HfTi4N (C2/c) was studied in r2SCAN, where its net magnetic moment equals 0.0 μB/atom. Li2Y3CoC3 (P4_2/mmc) was studied in r2SCAN, where its net magnetic moment equals 0.0 μB/atom. NiZn3 (P63cm) was studied in r2SCAN, where its net magnetic moment equals 0.0 μB/atom. AuAlS2 (P6_3/mmc) was studied in B3LYP, where its net magnetic moment equals 0.0 μB/atom. Sc3SiB6 (P2/m) was studied in r2SCAN, where its net magnetic moment equals 0.0 μB/atom. Within r2SCAN, SrAl12O19 (P63/mmc) is found to have a net magnetic moment of 0.0 μB/atom. Within HSE06, Ba2ZrSnO6 (P4/mmm) is found to have a net magnetic moment of 0.0 μB/atom. BaGa4O7 (P312) was studied in r2SCAN, where its net magnetic moment equals 0.0 μB/atom.